Computed values

Crystal; Space group; Case; Functional; Remark; Result
clean InP(110); -; "reaction Si2H6(g) → SiH3* + SiH3* (dissociative adsorption; SiH3 goes to the In atom and SiH3 to the P atom) at two top atoms that face each other across a trough (bare In and bare P), 1.47 nm² cell"; transition-state theory on RPBE//r2SCAN+rVV10; r2SCAN+rVV10 missed its lab check on barriers; "log10 of the rate of crossing the barrier in s⁻¹ (from the gas at 1 Torr, per free site, 400 °C) -7.5; log10 of the rate of crossing the barrier in s⁻¹ (from the gas at 1 Torr, per free site, 550 °C) -5.8; log10 of the rate of crossing the barrier in s⁻¹ (from the gas at 1 Torr, per free site, 700 °C) -4.6"
argutite (germanium dioxide); -; Al_Ge–Al_Ge complex, charge 0, spin 1, about Cs symmetry, nucleus: Ge with 6 O at 1.83 to 1.97 Å, 1.97 Å from the atom with the most spin; DD-PBE0 on HSE06 geometries; the isotropic part lacks core polarization; "isotropic ⁷³Ge hyperfine coupling a 4.12 MHz; axial ⁷³Ge hyperfine coupling b (A∥ = a + 2b) 0.15 MHz"
outward diffusion of H at the Al-terminated NiAl(100) surface; -; the most weakly bound atom of an adsorbed layer of 10.6 H atoms/nm² (7 per cell), with the others left on the surface, from its most stable site up to 2.15 Å deep to that on the surface, no tunneling; BEEF-vdW + harmonic transition-state theory on rescaled rev-vdW-DF2 geometries and vibrations; not checked against measurements; "log10 of the rate constant in s⁻¹ (200 °C) 12.5; log10 of the rate constant in s⁻¹ (300 °C) 12.7; log10 of the rate constant in s⁻¹ (400 °C) 12.8"
[Fe(H3SiO4)2(H2O)4] in aqueous solution; -; "octahedral, quintet, ligand bound by 2 O, protonated at O ×6; ligand, in any protonation state: silicate"; B3LYP-D4/C-PCM with no outer waters; -; highest harmonic wavenumber 3834 cm-1
cobalt disilicide; Fm-3m; random distribution of Ni on the Co sublattice, 5.8 defects per 100 lattice sites, i.e. 17% of the Co sublattice; GGA-PBEsol; -; "density 5.08 g/cm³; volume change from the perfect crystal with as many sites (uncertain by 0.5 points or more) 0.3 %"
Si(100)-(2×1), with one OH and one H on each dimer, and every OH on the same side of the row; -; "C atom (in C4H12NSi; bonded to 3 H and C; one of 2 alike) of the adsorbed product of the step O-H* + SiH2(NEt2)2 → O-SiH2(NEt2)* + HNEt2, coverage 0.85 per nm²"; PBEsol ΔSCF on r2SCAN+rVV10 geometries; "not checked against measurements; the surface is metastable, as it has a lower form; the product may have lower forms"; core-level C 1s binding-energy shift (relative to C bonded to 3 H and C in gaseous SiH2(NEt2)2) -0.53 eV
Sr:Hf0.5Zr0.5O2 in the antipolar Pbca phase, 3.12 cation% Sr, with compensating V_O on 1.56% of O sites; -; film constrained in plane to the (111) net of the polar phase, biaxially strained by +1%, own lowest-energy orientation, alloy modeled by one Zr16Hf15SrO63 SQS; r2SCAN+rVV10; -; "mean Bader charge of Sr 1.60 e; mean Bader charge of Hf 2.73 e; mean Bader charge of Zr 2.69 e; mean Bader charge of O -1.36 e"
4H-silicon carbide; -; Pt_i, 4H, q = 0; r²SCAN; such values missed their lab check; "initial-state C 1s binding-energy shift from the perfect crystal (one atom 3.2 Å from the defect's centre, the lower in value of 2 sorts there) 0.06 eV; initial-state C 1s binding-energy shift from the perfect crystal (one atom 3.2 Å from the defect's centre, the higher in value of 2 sorts there) 0.16 eV; initial-state C 1s binding-energy shift from the perfect crystal (one atom 3.8 Å from the defect's centre) -0.26 eV"
an O vacancy near the interface of amorphous Y2O3 on amorphous SiO2; -; 3.0 Å into the amorphous SiO2 from interface 1, at a site bonded to 2 Si; HSE; one site in one model; "net spin moment (charge state +2) 0.00 μB; shortest distance across the vacancy, Si-Si (charge state +2) 4.90 Å"
amorphous GaZnO_x (Ga/Zn = 1/2); -; "Ga atom (neighbours O at 1.85, 1.87 and 1.91 Å; H at 1.58 Å; nearest metal Zn at 2.96 Å; 1.58 Å from the defect) at an O vacancy holding two H (charge +2; as one H on metal and a hydroxyl; the missing O was bonded to 1 Ga and 3 Zn; nearest metals Ga at 1.7 Å, Zn at 2.3 Å, Zn at 2.8 Å, Zn at 3.0 Å and Zn at 3.4 Å)"; HSE06 on r2SCAN geometries; "such values missed their lab check; a learned potential made the glass"; "quadrupole coupling C_Q of ⁷¹Ga -19.0 MHz; field-gradient asymmetry η 0.78"
the aqueous cleavage of the Ti-O bond of Ti(OH)F2-OTi(OH)3 (a cluster model of TiO2) by HF2⁻; -; 3 further explicit waters, etchant at 1 mol/L, a path on which the metal first binds the new group; ωB97M-V/C-PCM//B3LYP-D4; "this method missed its lab check; includes the metal's uptake of water; the metal may hold too few waters; forms with a further bridge, which can be much lower, were left out"; "Gibbs energy of the reactant complex relative to the separated reactants (25 °C) -49.6 kJ/mol; Gibbs energy of the first transition state relative to the separated reactants (Ti-F forms and H transfer, 25 °C) -26.8 kJ/mol; Gibbs energy of the first intermediate relative to the separated reactants (with the bond whole and a new group other than water on the metal, 25 °C) -79.3 kJ/mol; Gibbs energy of the second transition state relative to the separated reactants (Ti-F forms, 25 °C) -45.2 kJ/mol; Gibbs energy of the second intermediate relative to the separated reactants (with the bond whole and a new group other than water on the metal, 25 °C) -105.6 kJ/mol; Gibbs energy of the third transition state relative to the separated reactants (2 H transfers, 25 °C) -33.2 kJ/mol"
amorphous In-Zn oxide (In:Zn = 1:2); -; "O atom (neighbours Zn at 1.93 Å (which has 4 O), Zn at 1.97 Å (4 O), Zn at 1.97 Å (4 O), In at 2.20 Å (5 O); 2.74 Å from the defect) at an O vacancy (charge 0; the missing O was bonded to 2 In and 2 Zn; nearest metals Zn at 1.7 Å, In at 2.1 Å, In at 2.1 Å, Zn at 2.7 Å and Zn at 3.3 Å), 1 eV broadening, energy scale calibrated to ZnO's measured peak"; r2SCAN with half a core hole; "such values missed their lab check; a learned potential made the glass; it may ionize in a larger cell"; "onset of the O K-edge absorption (where the cross-section reaches 0.25 Mb) 531.19 eV; centroid of the O K-edge absorption (over 528 to 548 eV) 538.77 eV; peak energy of the O K-edge absorption (1st of 3 peaks) 537.3 eV; peak energy of the O K-edge absorption (2nd of 3 peaks) 543.7 eV; peak energy of the O K-edge absorption (3rd of 3 peaks) 546.5 eV"
monoclinic hafnium oxide; -; Ta_Hf–N_O complex, charge 0, on the O site with 4 Hf at 2.14 to 2.25 Å, atom: N with 1 Ta at 1.97 Å, 3 Hf at 2.17 to 2.25 Å and 1 O at 2.56 Å, part of the defect; HSE06 ΔSCF on r2SCAN geometries; such values missed their lab check; core-level N 1s binding-energy shift (relative to N on O's site at charge -1) 0.66 eV
a 2-atom Al cluster on W(110), with half a layer of O in threefold hollows (2×1); -; lowest form found, including any reaction with the surface; r2SCAN+rVV10; it reacts with the surface, and a lower structure may well be missing; "shortest Al-Al distance within the cluster 2.71 Å; shortest distance to a surface O atom 1.72 Å; net Bader charge on the cluster 3.34 e; net Hirshfeld spin moment on the cluster 0.0 μB; adhesion energy against the free cluster frozen in this shape (positive if bound) 6.30 eV"
α-alumina; -; Sc_Al, defect charge -1, spin moment 1 μ_B, 1×10²⁰ defects per cm³, 300 K, BTE-RTA, phonon-electron scattering not included; HSE06 (partly with r2SCAN force constants) + T-matrix and Boltzmann transport; "the same calculation in r2SCAN missed its lab check on dopants that give free carriers; the defect's scattering is probably a little low; leaves out scattering by the defect's spin or reorientation"; "phonon frequency (below which 50% of the heat is carried) 4.1 THz; phonon mean free path (below which 50% of the heat is carried) 49 nm"
IGZO; P2/m; Vac_In–Al_Zn complex, ordered-cation cell, In site, coordination number 6 (O), d_avg = 2.19 Å, M = 1 μB (q = -1), M = 0 μB (q = -2); r²SCAN; "from an extrapolated curve; such barriers missed their lab check, and real ones can be far lower"; "Marcus capture barrier (electron capture at charge -1) 0.34 eV; classical capture barrier from the configuration-coordinate curves (hole capture at charge -2) 0.00 eV; Marcus capture barrier (hole capture at charge -2) 0.00 eV"
titanium diboride; P6/mmm; vanadium interstitial defect; optB86b-vdW on r2SCAN geometries; "not checked against measurements; may not be converged with the cell's size"; solution energy (against bulk V) 9.61 eV
α-quartz silica; P3221; Na_i–Sn_Si complex, charge +1, atom: Na with 6 O at 2.19 to 2.47 Å and 1 Si at 2.79 Å, part of the defect; r2SCAN ΔSCF; such values missed their lab check, which had only other elements; "core-level Na 1s binding-energy shift (relative to interstitial Na at charge +1) -0.12 eV; initial-state part of the Na 1s shift (relative to interstitial Na at charge +1) -0.08 eV; final-state (screening) part of the Na 1s shift (relative to interstitial Na at charge +1) -0.04 eV"
amorphous InGaZnO_x (In/Ga/Zn molar ratio 1/4/1); -; "Ga atom (bonded to 5 O; 3.86 Å from the defect) at an O vacancy holding one H (charge +1; as H on metal; the missing O was bonded to 1 In and 3 Ga; nearest metals Ga at 1.9 Å, Ga at 2.1 Å, Ga at 2.5 Å, In at 2.5 Å and Ga at 3.2 Å)"; LAK on r2SCAN geometries; "such values missed their lab check; a learned potential made the glass"; quadrupole coupling C_Q of ⁷¹Ga -18.1 MHz
O vacancy with added F near the Al2O3/GaN(0001) interface; -; GaN(000-1)/a-Al2O3, N face, interface 2, distance 1.1 Å into a-Al2O3; r²SCAN; "one site in one model; a nearby site is lower; a lower state of another sort isn't counted; a lower structure may be missing; not checked against measurements"; binding energy (positive if bound) relative to interstitial F 5.2 Å into the amorphous Al2O3 (Fermi level at the VBM of GaN) 3.62 eV
zinc-blende AlAs; F-43m; Te on As's site next to interstitial H, in its lowest form at each charge; DD-r2SCAN; not checked against measurements; isotropic principal value of the elastic dipole (positive if it expands the crystal) (charge 0) 6.0 eV
a parallel bilayer of H-WTe2 on GaS midway between AbbA BcB and AbbA CaC stacking; -; sites lettered from the bottom, anions in capitals, strained to a common lattice; rev-vdW-DF2; not checked against measurements; electrostatic potential step (vacuum above minus below) 12.0 mV
niobium phosphide; I41md; freestanding 1.09 nm thick membrane with (112) surface orientation, made, thickness: 10 atomic layers, non-equivalent faces, top termination: Nb, top-side adsorbate: H (ordered, 3.4 atoms/nm²), T = 300 K, J ∥ [11-1]; r²SCAN; "not checked against measurements; magnetic here, unlike the bulk, perhaps spuriously; functionals differ widely on its moments"; "ballistic conductance per width (Fermi level shifted by -0.2 eV) 1.81 G₀/nm; ballistic conductance per width (Fermi level shifted by -0.1 eV) 1.86 G₀/nm; ballistic conductance per width (Fermi level shifted by +0.1 eV) 2.17 G₀/nm; ballistic conductance per width (Fermi level shifted by +0.2 eV) 2.46 G₀/nm"
titanium aluminide; P4/mmm; CuAu-type (L1₀), relaxed shear in the (111)[11-2] slip system; r²SCAN; "run without spin, though a magnetic state lies lower at the highest stress; past the first instability in r2SCAN"; "true shear stress (at 14% shear strain) 5.07 GPa; true shear stress (at 17.5% shear strain) 5.65 GPa; true shear stress (at 21% shear strain) 5.85 GPa; true shear stress (at 22.8% shear strain) 5.72 GPa; true shear stress (at 24.5% shear strain) 5.40 GPa"